Simulation summary

At the r²SCAN+U level, KZrVF7 [Pnna] shows a bulk modulus of 41 GPa.
At the DFT-r2SCAN level, Rh4CuGa5 [P4/mmm] shows a bulk modulus of 188 GPa.
According to r²SCAN+rVV10, PtSe2 [Pbca] has a bulk modulus of 45 GPa.
According to DFT-r2SCAN, NbReSi [Ima2] has a bulk modulus of 259 GPa.
At the DFT-r2SCAN level, Hf2MnCo [P4/mmm] shows a bulk modulus of 165 GPa.
According to DFT-r2SCAN, Zr2Au3Al2 [C2/m] has a bulk modulus of 141 GPa.
At the r²SCAN+rVV10 level, CuGa5Te8 [P-42m] shows a bulk modulus of 39 GPa.
According to r²SCAN+rVV10, SrCa3Ni2 [C2/m] has a bulk modulus of 21 GPa.
At the DFT-r2SCAN level, Y3Pt2AgIn3 [P-62m] shows a bulk modulus of 98 GPa.
According to DFT-r2SCAN, Li15Pd4 [I-43d] has a bulk modulus of 30 GPa.
At the DFT-r2SCAN level, CuAgAl [I4mm] shows a bulk modulus of 127 GPa.
According to DFT-r2SCAN, ScMn3Ge2 [P6_3/mmc] has a bulk modulus of 86 GPa.
At the DFT-r2SCAN level, MgMn3Fe3P4 [P-6m2] shows a bulk modulus of 174 GPa.
At the r²SCAN+U level, CaFeV(P2O7)2 [P1] shows a bulk modulus of 64 GPa.
At the DFT-r2SCAN level, RhIrGaAl [F-43m] shows a bulk modulus of 233 GPa.
According to DFT-r2SCAN, CaY3In4 [R-3m] has a bulk modulus of 56 GPa.
At the r²SCAN+rVV10 level, LaInTe2 [Amm2] shows a bulk modulus of 52 GPa.
According to DFT-r2SCAN, YCrS3 [Pnma] has a bulk modulus of 91 GPa.
According to DFT-r2SCAN, SrCaZnIn [F-43m] has a bulk modulus of 33 GPa.
According to r²SCAN+U, SrFe3O(PO4)3 [P2_1/m] has a bulk modulus of 94 GPa.
At the DFT-r2SCAN level, Ca2Zn7Al [P-4m2] shows a bulk modulus of 64 GPa.
At the DFT-r2SCAN level, LiScSi2O6 [C2/c] shows a bulk modulus of 112 GPa. When it is measured, the bulk modulus is 111 GPa (clinopyroxene HT-C2/c).
At the r²SCAN+rVV10 level, Ag2ZnSnTe2S2 [Fmm2] shows a bulk modulus of 54 GPa.
According to DFT-r2SCAN, Y2FeIr4Si3 [P-4m2] has a bulk modulus of 189 GPa.